With PBE+U, we obtain for Li3AuCr2O6 (C2/m) a magnetic moment per atom of 0.00 μB per atom.
With LAK, we obtain for Fe3PtNi2 (P4/mmm) a magnetic moment per atom of 1.85 μB per atom.
Calculations on Co4Hf4Si7 (I4/mmm) with PBE yield a magnetic moment per atom of 0.00 μB per atom.
Calculations on VSi5C6 (P3m1) (FM spin arrangement) with PBEsol yield a magnetic moment per atom of 0.04 μB per atom.
Calculations on K2NiF4 (potassium tetrafluoronickelate(II)) (I4/mmm) (ε_biax = +2.4% in the (001) plane) with vdW-DF-cx yield a magnetic moment per atom of 0.29 μB per atom.
Calculations on Li2TaOsO6 (R3) (ε_biax = -1.2% in the (0001) plane) with LDA yield a magnetic moment per atom of 0.17 μB per atom.
Calculations on PtPdVSi (Pmc2_1) with LAK yield a magnetic moment per atom of 0.59 μB per atom.
Calculations on a 2D form of CdCoBr4 (both in-plane lattice constants changed by -1%) with PBE yield a magnetic moment per atom of 0.50 μB per atom.
With PBE, we obtain for MoReTe4 (P-6m2) a magnetic moment per atom of 0.11 μB per atom.
With PBE+U, we obtain for CrTaO4 (chromium tantalate) (Pmn2_1) (FM spin arrangement) a magnetic moment per atom of 0.50 μB per atom.
With PBEsol, we obtain for V4Pd2AlBi (Cm) (keeping the Mn4Pd2AlBi lattice) a magnetic moment per atom of 0.05 μB per atom.
With PBEsol, we obtain for ScBiMn2O6 (R3) (uniaxially strained by +2.4% along [0001]) a magnetic moment per atom of 0.80 μB per atom.